Task: estimate the MACE-MPA-0 (machine-learned potential) result for Y2HfN3 [I4/mmm, tetragonal].
Answer: modulus of rigidity (Hill average) 127.1 GPa, E_Hill 308.8 GPa, c11 347.5 GPa, c12 96.31 GPa, c13 97.79 GPa and c33 346.5 GPa

Q: What does GGA-PBEsol give for Cu3AuSn4Sb4 [P-43m]?
A: The modulus of rigidity (Hill average) is 10.44 GPa, the E_Hill is 29.93 GPa, the enthalpy of mixing ΔH_mix from the F-43m end members AuSnSb and CuSnSb is 8.865 meV atom⁻¹ and the ν_VRH is 0.434.

Q: What does SevenNet-l3i5 (machine-learned potential) give for ZrV2C2 [Immm]?
A: The modulus of rigidity (Hill average) is 91.99 GPa, the E_Hill is 240.4 GPa, the ν_VRH is 0.306, the longitudinal sound speed in the polycrystalline material is 7.531 km s⁻¹, the polycrystalline shear wave velocity is 3.978 km s⁻¹ and the elastic Debye temperature θ_D is 571.9 K.

Q: What does SevenNet-0 (machine-learned potential) give for TiVNb2O8 [Immm, orthorhombic]?
A: The modulus of rigidity (Hill average) is 57.43 GPa, the E_Hill is 153.6 GPa, the highest Γ-point phonon frequency of the simulation cell is 643.4 1/cm, the ν_VRH is 0.337, the longitudinal sound speed in the polycrystalline material is 6.912 km s⁻¹ and the polycrystalline shear wave velocity is 3.425 km s⁻¹.

Task: estimate the GGA-PBEsol result for Rb3KCu4O4 [Imm2, orthorhombic].
Answer: modulus of rigidity (Hill average) 7.92 GPa, E_Hill 21.60 GPa, highest Γ-point phonon frequency of the simulation cell 623.4 1/cm, enthalpy of mixing ΔH_mix from the Cmcm end members KCuO and RbCuO 3.505 meV atom⁻¹, ν_VRH 0.364 and longitudinal sound speed in the polycrystalline material 3.145 km s⁻¹

Q: What does SevenNet-l3i5 (machine-learned potential) give for PtIrGe2 [Pmc21]?
A: The modulus of rigidity (Hill average) is 30.05 GPa, the E_Hill is 84.48 GPa, the ν_VRH is 0.406, the longitudinal sound speed in the polycrystalline material is 3.752 km s⁻¹, the polycrystalline shear wave velocity is 1.495 km s⁻¹ and the elastic Debye temperature θ_D is 198.3 K.

Task: estimate the MACE-MPA-0 (machine-learned potential) result for HgAu5Cu2 [I4/mmm, tetragonal].
Answer: modulus of rigidity (Hill average) 22.87 GPa, E_Hill 64.47 GPa, highest Γ-point phonon frequency of the simulation cell 162.3 1/cm, ν_VRH 0.410, longitudinal sound speed in the polycrystalline material 3.067 km s⁻¹ and polycrystalline shear wave velocity 1.200 km s⁻¹

Task: estimate the PET-OMat-S+D3(BJ) (machine-learned potential) result for HfZrS3Se [Pm].
Answer: modulus of rigidity (Hill average) 25.52 GPa, E_Hill 62.13 GPa and ν_VRH 0.217

Task: estimate the PET-OMAD-S (machine-learned potential) result for SrCa2AgN [P4/mmm, tetragonal].
Answer: modulus of rigidity (Hill average) 26.87 GPa, E_Hill 67.44 GPa, c11 91.68 GPa, c12 28.82 GPa, c13 22.14 GPa and c33 84.10 GPa

Task: estimate the PET-MAD-S 1.6 (machine-learned potential) result for Cu2ScAlS3Se [P1].
Answer: modulus of rigidity (Hill average) 20.48 GPa, E_Hill 56.24 GPa, ν_VRH 0.373, longitudinal sound speed in the polycrystalline material 5.140 km s⁻¹, polycrystalline shear wave velocity 2.313 km s⁻¹ and elastic Debye temperature θ_D 284.8 K

Q: What does GGA-PBEsol give for LiCa2AgI6 [R3]?
A: The modulus of rigidity (Hill average) is 7.86 GPa, the E_Hill is 21.20 GPa, the c11 is 32.58 GPa, the c12 is 17.71 GPa and the c13 is 18.69 GPa.

Q: What does MACE-MPA-0 (machine-learned potential) give for ScMnFe4 [F-43m, cubic]?
A: The modulus of rigidity (Hill average) is 66.96 GPa, the E_Hill is 171.1 GPa, the c11 is 202.4 GPa, the c12 is 91.03 GPa, the c44 is 75.75 GPa and the ν_VRH is 0.278.